First-principles data

Pt2RhGe (P4/mmm) by r2SCAN -> Drude plasma energy ħΩ_p 3.67 eV, Fermi-surface rms average of v_F 3.59 ×10⁵ m/s, ρλ 13.9 ×10⁻¹⁶ Ω m², lowest free-carrier plasma energy 3.54 eV, maximum plasma frequency 3.92 eV, ρλ product along the best axis 12.2 ×10⁻¹⁶ Ω m²
Ni5SrGe2 (Immm, No. 71) by r2SCAN -> formation energy from the elements -0.25 eV atom⁻¹
ZrPtZn5 (P4/mmm) by r2SCAN -> ε′(633 nm) -0.37, imaginary part of the dielectric constant at a wavelength of 633 nm 13
HfCs2Te3 (Cmcm, No. 63) by r2SCAN+rVV10 shifted to the HSE06 gap -> refractive index n (λ → ∞) 2.42, optical dielectric constant 5.87, index of refraction at 589 nm 2.41, Δn (long-wavelength limit) 0.399, optical birefringence at 589 nm 0.334, direct optical absorption onset E_onset at 1 μm⁻¹ 1.59 eV